Q: What does DFT-r2SCAN give for the (10-10) face of rhombohedral MgPb3S2Se2 [#166] (t_film = 4.7 Å)?
A: The valence band maximum below the vacuum level is 5.03 eV.

Q: What does DFT-PBEsol give for orthorhombic VW5Mo6 [#71] (remark: doubtful: it relaxed to a cell whose proportions differ from the given one's by over 8%)?
A: The DOS within ~0.4 eV of EF is 0.504 states/eV per atom.

Task: estimate the r²SCAN+rVV10 result for the (010) face of monoclinic Sr3PdCu [#11] (t_film = 8.3 Å).
Answer: work function Φ 2.69 eV

Task: estimate the HISS result for the (100) face of tetragonal CaNi2In2 [#139] (t_film = 4.3 Å).
Answer: work function Φ 3.46 eV

Task: estimate the DFT-HSE06 result for Ta substituting for Zr (7-fold site) in Zr5Ge4 [P63/mcm] (1 in 20).
Answer: DOS within ~0.4 eV of EF 0.359 states/eV per atom

Task: estimate the DFT-r2SCAN result for the (100) face of tetragonal CuZn2Al [#139] (t_film = 3.8 Å).
Answer: surface energy γ 1.19 J m⁻²

Task: estimate the DFT-PBEsol result for tetragonal MoRh2Co [#139] (remark: without LO-TO splitting).
Answer: highest Γ-point phonon frequency 231 cm⁻¹

Q: What does HISS give for a neutral technetium vacancy in orthorhombic TcF2Cl2 [#65] (30-site supercell)?
A: The DOS within ~0.4 eV of EF is 0.274 states/eV per atom.